Calculated properties

| Crystal | Space group | Case | Functional | Remark | Result |
|---|---|---|---|---|---|
| Cs₂SeBr₃I₃ | R3m | - | PBE | - | hole mass (harmonic mean over directions) 1.053 m_e |
| TiSi₂O₆ | C2 | biaxially strained by -0.5% in the (100) plane | PBE | doubtful | hole mass (harmonic mean over directions) 3.073 m_e |
| cubic KTO | - | uniaxial [111] strain of -4.5% | PBE | doubtful | hole mass (harmonic mean over directions) 1.504 m_e |
| Na₂KS₃ | Amm2 | uniaxial [100] strain of +2.25% | vdW-DF-cx | - | hole mass (harmonic mean over directions) 1.405 m_e |
| Ge₃SiO₈ | C2 | biaxially strained by -1% in the (001) plane | GLLB-SC | - | hole mass (harmonic mean over directions) 2.827 m_e |
| InGa₂Al₂As₅ | Cm | uniaxial [010] strain of +2% | PBE | - | hole mass (harmonic mean over directions) 0.094 m_e; energy relative to the unstrained cell 2.785 meV/atom; uniaxial stress, positive in tension 1.817 GPa |
| Ga₄AlP₅ | R3m | - | optB88-vdW | - | hole mass (harmonic mean over directions) 0.209 m_e |
| GeSi₃O₈ | Cmmm | - | PBE | - | hole mass (harmonic mean over directions) 1.317 m_e |
| AuCu2I3 | P3m1 | - | LDA | - | hole mass (harmonic mean over directions) 0.387 m_e |
| SiSn | R3m | - | PBE | - | hole mass (harmonic mean over directions) 0.068 m_e |
| GaBNAs | P6̄m2 | - | PBE+D3(BJ) | - | hole mass (harmonic mean over directions) 0.174 m_e |
| InAl₃P₄ | Pm | - | PBEsol | - | hole mass (harmonic mean over directions) 0.366 m_e |
| CdZnSSe | Pmm2 | - | PBE | - | hole mass (harmonic mean over directions) 0.242 m_e; shear modulus (Hill average) 21.55 GPa; Young's modulus (Hill average) 57.26 GPa; Poisson's ratio (Hill average) 0.328; longitudinal speed of sound in a polycrystal 4.170 km/s |
| AsPN2I4 | Cm | - | r2SCAN | - | hole mass (harmonic mean over directions) 1.374 m_e |
| SiO₂ (silica) | P6₂22 | +1.5% [11̄00] uniaxial strain, lateral dimensions fixed | PBEsol | doubtful | hole mass (harmonic mean over directions) 2.488 m_e |
| LaLuSc2O6 | P-3m1 | -0.5% biaxial strain in the (0001) plane | PBE | - | hole mass (harmonic mean over directions) 1.852 m_e; energy relative to the unstrained cell 0.624 meV/atom; mean in-plane stress, positive in tension -1.206 GPa |